Calculated properties

With scalar-relativistic LDA, we obtain for a pair of neutral Rb and Sb atoms in vacuum (lowest electronic state found, relative to the separate atoms) (remark: not checked against measurements) an interaction energy (0.3 Å apart) of 11050.6 eV, an interaction energy (0.35 Å apart) of 7563.3 eV, an interaction energy (0.4 Å apart) of 5262.2 eV, an interaction energy (0.45 Å apart) of 3723.7 eV, an interaction energy (0.5 Å apart) of 2726.6 eV and an interaction energy (0.6 Å apart) of 1574.2 eV. Calculations on SrAuCd in #62 (r2SCAN structure, axes b < a < c) with LAK yield a mean Fermi velocity of 6.21 ×10⁵ m/s. With RPBE//r2SCAN+rVV10, we obtain for the etch step SF6(g) → 3 F (each on 1 Si) + SF3 (near the surface, with no covalent bond to it), where the SF3 is held as a cation (SF6 breaking its S-F bond) on bare CoSi2(111) with Si-Co-Si trilayer termination (1.10 nm² cell) (remark: not checked against measurements) an activation barrier (from the adsorbed state) of 0.60 eV, a transition-state energy (relative to the separated reactants) of 0.68 eV, a reverse barrier of 4.06 eV and an overall barrier (largest rise from any state to a later one) of 0.68 eV. Calculations on the dissociative attachment process e + NbF2Cl2 → Cl⁻ + NbF2Cl in the gas phase with PBE0-D3(BJ)//ωB97X-D3(BJ) (remark: not checked against measurements) yield a thermochemical threshold energy at 0 K of 0.57 eV.